DFT results

When BaPbI2F2 in P4/nmm is calculated with HSE06+D3, the calculated bandgap is 2.9 eV.

We ran r2SCAN on Fe6Si2P in P-62m and found that its calculated bandgap is 0.0 eV.

When Se in C2/c is calculated with HSE06, the calculated bandgap is 0.7 eV. In experiments on Se (hexagonal tellurium structure), the band gap is 1.8 eV (298 K).

We ran HSE06 on Tl2PtF6 in Fm-3m and found that its calculated bandgap is 4.1 eV.